DFT results

Formula, Space group, Case, experiment, Method, Remark, Result
In2Se2.889O0.111, P6_1, disordered solid solution, -, hybrid DFT (HSE06), -, computed Eg 1.9 eV
monoclinic ordered Hf0.5Zr0.5O2, Pc, "Y_{Zr}–Al_{Hf} complex, ordered alloy", -, hybrid DFT (HSE06), the host may rearrange around Al_Hf–Y_Zr(0); shallow levels aren't counted, highest stable charge state 0 e
cubic Na3SbO3 (310), I-43m, "outermost layer Na (out of NaO), subsurface O (out of NaO), Sb, Na (out of NaSb), half a layer of Na2O2, O, Na (out of NaO), Na (out of NaO), O (out of NaO), O (out of NaO) and O and, on the other side, outermost layer Na (out of NaO), subsurface Na (out of NaO), O (out of NaO), O (out of NaO), half a layer of Na2O2, Sb (out of NaSb), Na (out of NaO), O (out of NaO) and Sb", -, DFT (r2SCAN), -, average surface formation energy 0.39 J/m2; unoccupied surface-state depth (Ec − Ess) 0.39 eV; average tensile surface stress (τ11 + τ22)/2 0.2 N/m
Ge3N4, I-43d, "(310) surface, ending in 2 Ge over N, from the bulk band edges", -, hybrid DFT (HSE06), -, ionization energy 6.7 eV
Ga0.067B0.933P, P6_3mc, disordered solid solution, -, hybrid DFT (HSE06), -, computed Eg 1.7 eV
tetragonal Sc2WO6, P4_2/mnm, Zr_{Sc}, -, r2SCAN with HSE06 band edges, further charges may be stable, charge-state transition level (+/0) referenced to the VBM 3.17 eV; charge-state transition level (+/0) under the CBM 0.77 eV
NaVO2F2, P21, "Na vacancy, in the growth that favours it most", -, r2SCAN with HSE06 band edges, -, energy of formation for net charge 0 with the electron chemical potential at the VBM 2.30 eV; energy of formation for net charge -1 with the electron chemical potential at the VBM 3.46 eV
trigonal Sr3Te2Se (10-11), P-3m1, "outermost layer half a layer of Se, subsurface Sr", -, r2SCAN+rVV10, -, isotropic part of the surface stress tensor (positive for tension) -0.1 N/m
SrLu2O4, Pnma, interstitial Lu, -, r2SCAN with HSE06 band edges, further charges may be stable, charge-state transition level (3+/+) referenced to the VBM 4.41 eV; charge-state transition level (3+/+) under the CBM 0.90 eV; charge-state transition level (+/0) referenced to the VBM 4.54 eV; charge-state transition level (+/0) under the CBM 0.76 eV
monoclinic Mg6SeS5, C2/m, "Li_{Mg}, Wyck. 4i, x/a = 0.26, y/b = 0, z/c = 0.75", -, r2SCAN with HSE06 band edges, further charges may be stable, luminescence band width at 300 K for capture of an electron by the defect with charge 0 0.45 eV
orthorhombic RbLi6(BO3)2F (100), Pnma, "outermost layer Li4O2, subsurface F, from the bulk band edges", -, hybrid DFT (HSE06), -, conduction band minimum below the vacuum level -0.6 eV
Sr2Ca(BO3)2, R-3m, N on O's site, -, r2SCAN with HSE06 band edges, "The perfect crystal gains by a distortion that a defect or a carrier set off in another calculation, so it is probably unstable at 0 K, and these numbers are for the undistorted form", charge-state transition level (+/0) referenced to the VBM 0.34 eV; charge-state transition level (+/0) under the CBM 4.88 eV; charge-state transition level (0/-) referenced to the VBM 2.45 eV; charge-state transition level (0/-) under the CBM 2.77 eV
rhombohedral Bi2GeS4, R-3m, -, -, r2SCAN+rVV10, -, electron affinity of an isolated layer 5.11 eV; out-of-plane distance between a layer's outermost nuclei 9.74 Å; strain ε of the layer when freed from the bulk -0.2 %; bulk interlayer spacing 12.52 Å; shortest interlayer contact 3.61 Å
tetragonal Mg2HgCdS4, I-42m, Li_{Hg}, -, DD-RSH-CAM, -, charge-state transition level (+/-) referenced to the VBM 1.02 eV; charge-state transition level (+/-) under the CBM 2.25 eV
CdS, P63mc, "(10-10) surface, ending in half a plane of Cd2S2 over CdS, from the bulk band edges", "CdS (wurtzite, P63mc): electron affinity 4.73 eV", hybrid DFT (HSE06), -, conduction band minimum below the vacuum level 4.7 eV
tetragonal zirconia, P4_2/nmc, "Li_{Zr}, in the growth limit that most favours this defect", -, r2SCAN with HSE06 band edges, -, defect formation energy at mid-gap 0.63 eV